InAl3P3Bi (space group P3m1), at p = 3 GPa | PET-MAD-S 1.6 (machine-learned potential) (remark: without LO-TO splitting) | highest phonon wavenumber at q = 0 (without LO–TO splitting): 464 cm^-1
CaGe2Br6 (space group R-3m) | DFT-HSE06 | calculated band-gap energy: 2.93 eV